DFT results

LaMnInO5 (space group Pbam), (100) surface by r²SCAN+U → surface energy 1.26 J/m²
GaCuSr2 (space group Amm2) by r²SCAN → E_f -0.24 eV atom⁻¹
InCuLi2 (space group F-43m) by r²SCAN, from the Fermi surface → mean plasma energy ħω_p 7.73 eV
Mg5Y4Sr (space group P4/mmm) by r²SCAN (remark: the magnetic order is undecided) → magnetic moment 0.03 Bohr magnetons per atom